Calculations on AlIn2GaO6 (R3) with WC (remark: doubtful: it includes the strain energy of another functional's geometry) yield an energy of mixing from In3GaO6 and Al3GaO6 in the R3 structure of 47.34 meV/atom.